crystal	symmetry	system	theory	remark	result
D022 TaPd₃	I4/mmm	Rh dopant on a Ta site (Rh(Ta)), substitution level 1/9	DFT-HSE06	-	density of electronic states g(E) within roughly 0.4 eV on either side of the Fermi level 0.328 states/eV per atom
Bi2Sb2Te3Se3	-	sheet	DFT-r2SCAN	-	mixing energy relative to isostructural BiSbTe₃ and BiSbSe₃ sheets 16.61 meV per atom
Hf₂Zr₂SnS₁₀	P-1	neutral Sn-on-Zr antisite defect (Sn(Zr)), calculated in a cell of 30 atoms	HSE06+D3(BJ)	-	computed width of the largest electronic gap close to EF 1.519 eV; computed E_LUMO − E_HOMO 1.519 eV
PtNi₃	R-3m	(11-20) facet, 5.2 Å thick layer	DFT-r2SCAN	doubtful: the cell isn't fully relaxed	density of electronic states g(E) within roughly 0.2 eV on either side of the Fermi level 0.916 states/eV per atom; spin polarisation in the vicinity of the Fermi level -62.75 %; largest atomic spin magnetic moment 1.061 μ_B
Na5PuO6	C2/m	-	PBEsol+SOC	doubtful: the moment doesn't fit the electron count, so bands are partly filled on this k-mesh	largest atomic spin magnetic moment 1.138 μ_B; largest orbital moment magnitude on any atom 0.689 μ_B
wolframite-type GaNbO₄	-	(0 1 0) facet, 11.1 Å thick layer	DFT-HSE06	-	computed lowest direct bandgap 4.364 eV
YB₂C	Pbam	(0 1 0) facet, 3.4 Å thick layer	DFT-r2SCAN	-	avg. NN distance rNN 1.764 angstrom; film thickness (nucleus to nucleus) 2.165 angstrom; separation of the closest pair of atoms 1.492 angstrom
MnPt2Zn8	Immm	(010) surface, 7.0 Å film	optB88-vdW	not the ground state; doubtful: it includes the strain energy of another functional's geometry	surface energy σ 1.3 J m-2
Sc₂IrAg	Fm-3m	(1 1 0) facet, 6.9 Å thick layer	DFT-HSE06	-	computed bandgap 0.0 eV
Ni₄Si	I4/m	(1 1 0) facet, 7.7 Å thick layer	DFT-r2SCAN	-	WF 4.4 eV
ZrTi5C6	C2/m	B substituting for C (site 1 of 2), 1 in 18	DFT-PBEsol	-	density of electronic states g(E) within roughly 0.4 eV on either side of the Fermi level 0.180 states/eV per atom
Ga₄TeSeS₂	Pm	-	evGW0@PBEsol	-	computed lowest direct bandgap 2.130 eV